Formula	Functional	Computed bandgap of BiITe [eV]	Computed bandgap of PtO₂ [eV]
bilayer with PtO₂ on top of BiITe	HSE06 with r2SCAN's spin-orbit shift	1.17	3.43